Within DFT-r2SCAN, orthorhombic Cr6B (space group #63) is found to have a largest atomic moment of 2.46 μB, a magnetisation of 0.00 T and a size of the spin polarisation at Fermi level of 0.00 %.
monoclinic CuBe2P2N5 (space group #5) was studied in DFT-r2SCAN, where its net moment equals 0.0 μB/atom.
tetragonal Ti2Co3CuGa2 (space group #129) was studied in DFT-PBEsol (remark: the magnetic order is undecided), where its net moment equals 0.1 μB/atom.
orthorhombic Li3BaHoO4 (space group #62) was studied in DFT-r2SCAN, where its volume equals 13 Å³/atom.
Within r²SCAN+rVV10, monoclinic germanium arsenide is found to have a density of 5.19 g/cm³, an energy above competing phases of -12 meV/atom and a cohesive energy of 3.62 eV/atom. Experiment gives it a density of 5.37 g/cm³ (SiAs type, directly measured density).
Within DFT-HSE06, rhombohedral LuZrCN (space group #160) is found to have a calculated band gap of 0.0 eV.
Within PBEsol+DMFT at 600 K with a fixed double counting, tetragonal BaFeZnAs2 (space group #129) (double counting: fixed, kelvin: 600) is found to have a magnetic ions' share of the states at the poorer edge of the gap by DMFT, taken as 0 if there is no gap or a wide band sets it of 0.00 %.
rhombohedral LiTi(CN2)2 (space group #166) was studied in DFT-r2SCAN (remark: the magnetic order is undecided), where its largest atomic moment equals 0.70 μB, its magnetisation equals 0.14 T and its lead of parallel spins over the best other order equals -2 meV per magnetic atom.
CsMn4NCl6 (space group Pm) was studied in r²SCAN+U+rVV10, where its bulk modulus equals 26 GPa.
Within r²SCAN+rVV10, triclinic CoGaSn2Sb3 (space group #2) is found to have a volume of 27 Å³/atom.
Within r²SCAN+rVV10, orthorhombic YBiIrO5 (space group #25) is found to have a density of 9.01 g/cm³, an energy above competing phases of 54 meV/atom, a cohesive energy of 5.58 eV/atom and a states at Fermi level of 0.16 per eV per atom.
Within DFT-r2SCAN, triclinic La10ThCoNiSb11 (space group #1) is found to have a cohesive energy of 4.78 eV/atom and a states at Fermi level of 0.24 per eV per atom.